When anti-CdI2-type Ti₂O (space group P3̄m1, #164) (biaxial ε∥ = -4.5%, (0001) plane) is calculated with PBE, the density of states within about 0.2 eV of the Fermi level is 0.407 states/eV per atom, the mean Fermi velocity is 3.534 10⁵ m/s, the energy relative to the unstrained cell is 59.05 meV/atom and the mean in-plane stress, positive in tension is -18.13 GPa. We ran PBEsol on Hf₃ZrN₂ (space group Amm2, #38) ([001] axis strained by +2.4%, remaining dimensions unchanged) and found that its density of states within about 0.2 eV of the Fermi level is 0.442 states/eV per atom, its energy relative to the unstrained cell is 9.451 meV/atom and its uniaxial stress, positive in tension is 8.190 GPa.